DFT results

| formula | space group | case | measured | method | remark | conduction-band effective mass [m_e] |
|---|---|---|---|---|---|---|
| RbBiO$_{2}$ (rubidium bismuth oxide) | #166 | - | - | revPBE+D3(BJ) | - | 0.34 |
| Mg4CdZnO6 | P-3m1 | +1% uniaxial strain along [11-20] | - | DFT (PBEsol) | - | 0.35 |
| InY$_{2}$AlN$_{4}$ (indium yttrium aluminum nitride) | #156 | under biaxial strain of -0.5% in the (0001) plane | - | DFT (PBEsol) | - | 0.17 |
| ZnSnO$_{3}$ (zinc tin oxide) | #12 | sheared by +1.5% between the [100] and [010] axes | - | DFT (PBE) | - | 0.16 |
| zircon-type VLuO$_{4}$ | #141 | - | - | DFT (PBEsol) | - | 1.13 |
| Li4SrSe2I2 | P4/mmm | - | - | DFT (PBEsol) | - | 0.55 |
| high tridymite (SiO$_{2}$) | - | under biaxial strain of -3% in the (11$\bar{2}$0) plane | SiO2 (amorphous): electron mass 0.5 m_e (film, tunnelling effective mass, thermally grown thin oxide, Fowler-Nordheim tunnelling) | LAK | - | 0.60 |
| ordered Ge$_{0.25}$Si$_{0.75}$O$_{2}$ | #143 | -1.5% strain applied along the [1$\bar{1}$00] axis | - | DFT (PBEsol) | - | 0.61 |
| Zr$_{3}$GeO$_{8}$ | #47 | - | - | mBJ | - | 0.46 |
| K6Si2O7 | P21/c | +0.8% uniaxial strain along [010] | - | DFT (PBEsol) | - | 0.47 |
| ordered Sc$_{0.5}$Ga$_{0.5}$N | #156 | under biaxial strain of +4.5% in the (11$\bar{2}$0) plane | - | SCAN | - | 0.21 |
| ordered Cd$_{0.75}$Zn$_{0.25}$I$_{2}$ | - | nanosheet | - | RPBE | doubtful | 0.44 |
| Ta$_{2}$O$_{5}$ (tantalum oxide) | #59 | -0.5% strain applied along the [001] axis | - | DFT (PBE) | - | 0.44 |
| HfSi2O6 | C2 | - | - | SCAN | - | 0.53 |
| PbGeCl$_{4}$ | #166 | - | - | GLLB-SC | - | 0.58 |
| Zr$_{2}$HfSiO$_{8}$ | #12 | -2% strain applied along the [100] axis | - | DFT (PBEsol) | - | 0.67 |